Ti6C5 (P-3m1), (01-13) surface by PBEsol => work function φ 3.99 eV
(101̄0)-oriented hexagonal InBiO₂ surface (P6₃/mmc) by r²SCAN+rVV10 => work function φ 3.86 eV
(112)-oriented orthorhombic CoZrSi surface (Pnma) by r2SCAN => work function φ 4.05 eV
Hf5NiSb3 (P63/mcm), (10-10) surface, no spin by r2SCAN => work function φ 4.16 eV
(21̄1̄2)-oriented trigonal Ti₃FeS₆ surface (P3̄1c) by r2SCAN => work function φ 5.07 eV
(301)-oriented tetragonal Al₄V₂Sc surface (I4/mmm) by PBEsol => work function φ 4.06 eV
(110)-oriented cubic AgPd surface (Pm3̄m) by r2SCAN => work function φ 4.90 eV
(112̄)-oriented monoclinic Co₂HfPa surface (P2₁/m), no spin by r2SCAN => work function φ 3.69 eV
(110)-oriented tetragonal Zr₂YN₃ surface (I4/mmm) by r2SCAN => work function φ 1.80 eV
(210)-oriented orthorhombic SnPdRh surface (Pnma) by r2SCAN => work function φ 4.64 eV
(015)-oriented orthorhombic Mn₂MoB₄ surface (Immm) by r2SCAN => work function φ 4.55 eV
(130)-oriented orthorhombic Sc₄GeS₂ surface (Cmcm) by r2SCAN => work function φ 3.46 eV
PdSnSe2 (Pmn21), (010) surface by r²SCAN+rVV10 => work function φ 5.16 eV
(101̄0)-oriented hexagonal Al₃Hf₅C surface (P6₃/mcm) by r2SCAN => work function φ 4.71 eV
Hf3InO (Cmcm), (102) surface by r2SCAN => work function φ 4.05 eV
(101)-oriented monoclinic ZrHf₅N₅ surface (C2/m) by r2SCAN => work function φ 2.60 eV
BaCu2Sb2 (P4/nmm), (111) surface by r2SCAN => work function φ 3.76 eV
(041)-oriented orthorhombic NbTa₃B surface (Cmcm) by r²SCAN+rVV10 => work function φ 4.13 eV
(110)-oriented orthorhombic Al₄ZnBa₃ surface (Pmmn) by r2SCAN => work function φ 2.22 eV
(110)-oriented tetragonal VNb₈ surface (I4/mmm) by r2SCAN => work function φ 4.62 eV
(011̄5)-oriented rhombohedral Sn₂NaAs₂ surface (R3̄m) by r²SCAN+rVV10 => work function φ 4.63 eV
(101)-oriented tetragonal Al₂ZnHf surface (P4/mmm) by r2SCAN => work function φ 4.06 eV
(010)-oriented orthorhombic In₂RhEu surface (Cmcm) by r2SCAN => work function φ 2.79 eV
MoPd3 (Pmmn), (001) surface by r2SCAN => work function φ 4.89 eV
NiIn4Sn4 (Cmmm), (151) surface, no spin by r²SCAN+rVV10 => work function φ 4.19 eV
(103)-oriented tetragonal PdNb₂ surface (I4/mmm) by r2SCAN => work function φ 4.17 eV
(101̄0)-oriented hexagonal OsRu₃ surface (P6₃/mmc) by r2SCAN => work function φ 4.75 eV
(201̄)-oriented monoclinic ZnNiLa₂ surface (P2₁/m), no spin by r²SCAN+rVV10 => work function φ 2.62 eV
(211)-oriented cubic CdAu₃ surface (Pm3̄m) by r2SCAN => work function φ 4.67 eV
NbV2C2 (R-3m), (01-15) surface by r2SCAN => work function φ 4.14 eV
(130)-oriented orthorhombic Y₃CBi surface (Cmmm) by r2SCAN => work function φ 2.76 eV
Zr2GeTe (P63/mmc), (10-10) surface by r²SCAN+rVV10 => work function φ 4.00 eV